{"formula": "rhombohedral YNiAuZn", "sg": "R3m", "xc": "hybrid DFT (HSE06)", "DOS near E_F (about ±0.2 eV) [states/eV per atom]": 0.454, "mean carrier speed at the Fermi energy [10⁵ m/s]": 6.559}